Calculated properties

Within r²SCAN, ZnIrHfMg (F-43m) (remark: without LO-TO splitting) is found to have a highest Γ-point phonon frequency of 283 cm^-1.
TiSiO4 (Cmmm) was studied in PBEsol (remark: without LO-TO splitting), where its highest Γ-point phonon frequency equals 850 cm^-1.
Within PBEsol, Ni5GeAs (P4/mmm) (remark: without LO-TO splitting) is found to have a highest Γ-point phonon frequency of 309 cm^-1.
Within r2SCAN+rVV10, SnSe2 (R-3m) (remark: without LO-TO splitting) is found to have a highest Γ-point phonon frequency of 252 cm^-1.
Within PBEsol, Rb2CdF2Cl2 (I4/mmm) (at 1.5 GPa) (remark: without LO-TO splitting) is found to have a highest Γ-point phonon frequency of 346 cm^-1.
Within r²SCAN, InCsS2 (C2/c) (on the lattice of CsGaS2) (remark: without LO-TO splitting) is found to have a highest Γ-point phonon frequency of 362 cm^-1.
Within PBEsol+SOC, InAl3Sb4 (P3m1) (remark: without LO-TO splitting) is found to have a highest Γ-point phonon frequency of 319 cm^-1.
Within PET-OMat-S (machine-learned potential), AuGaSe2 (P42/m) (+1% biaxial strain in the (110) plane) (remark: without LO-TO splitting) is found to have a highest Γ-point phonon frequency of 268 cm^-1.
Ga2Co2Ge (P-3m1) was studied in HSE06 (remark: without LO-TO splitting), where its highest Γ-point phonon frequency equals 280 cm^-1.
Within PET-OMAD-S (machine-learned potential), Zn2STe (P3m1) (remark: without LO-TO splitting) is found to have a highest Γ-point phonon frequency of 295 cm^-1.
CuMgKS2 (P2/c) (at 1.5 GPa) was studied in HSE06 (remark: without LO-TO splitting), where its highest Γ-point phonon frequency equals 417 cm^-1.
MoWO6 (R3m) (+2% uniaxial strain along [0001], other dimensions held) was studied in PET-MAD-S 1.6 (machine-learned potential) (remark: without LO-TO splitting), where its highest Γ-point phonon frequency equals 1019 cm^-1.